With PET-OMat-S (machine-learned potential), we obtain for Ca-site Na (NaCa) in CaFePN (P4/nmm) (on 1 of 8 sublattice sites) a substitutional energy of 2.20 eV.

Calculations on Hf2PtSi2 (hafnium platinum silicide) (P4/mbm) with DFT-r2SCAN yield an average DOS within approximately ±0.2 eV of the Fermi level of 0.384 states/eV per atom.

Calculations on MgGaAlS3Te (P1) with PBEsol+D3(BJ) yield a cell volume per atom of 23.3 Å³ per atom.

With PET-OMat-S (machine-learned potential), we obtain for InAl3As3P (Pm) a bulk modulus K of 65 GPa.

Calculations on La3Ag2NiGa2Sn (Amm2) with DFT-r2SCAN yield an average distance d_avg from Ga to the 12 nearest atoms of 3.134 angstrom.

With DFT-r2SCAN, we obtain for neutral antisite Ti on the Cu sublattice (TiCu) in Ti-Mn-Cu compound Ti4MnCu (P4/mmm) (24 atoms/cell) a spin polarization near E_F of -21.60 % and a highest spin magnetic moment among all atomic sites of 1.463 μB.

With DFT-PBEsol, we obtain for MnFe4B2P (Fmmm) an average DOS within approximately ±0.4 eV of the Fermi level of 0.870 states/eV per atom, a spin polarization near E_F of -21.70 % and a highest spin magnetic moment among all atomic sites of 1.927 μB.

Calculations on the (0 1 0) facet of Nb-W-Mo compound NbWMo4 (Cmm2) (film 4.5 angstroms in thickness) with HSE12s+SOC yield a computed bandgap of 0.00 eV.

Calculations on Fe-site Cd (CdFe) in MnZnFe4O8 (manganese zinc iron oxide) (F-43m) (on 1 of 8 sublattice sites) with DFT-r2SCAN (remark: doubtful: the average over energy may be far from the value at the Fermi level itself, and can even change the other way) yield an average DOS within approximately ±0.4 eV of the Fermi level of 0.213 states/eV per atom and a spin polarization near E_F of 52.32 %.

Calculations on the (11-20) surface of LiYbPb (P-6m2) (9.7 Å film) with DFT-HSE06 yield a computed bandgap of 0.00 eV.

With N12, we obtain for Li3OsO4 (C2/m) (remark: not the ground state) a total magnetic moment per atom of 0.26 Bohr magnetons per atom.

Calculations on the (1 0 0) facet of Pu-Ni-In compound Pu2Ni2In (P4/mbm) (film 14.2 angstroms in thickness) with DFT (LDA) (remark: not the ground state; doubtful: it includes the strain energy of another functional's geometry) yield a surface energy γ of 1.62 J/m².